Calculated properties

Cd3ZnHg2O6 in No. 12 by TM (remark: doubtful: it includes the strain energy of another functional's geometry) → ΔE_mix vs. R-3m CdHgO2 and R-3m CdZnO2 41.33 meV/atom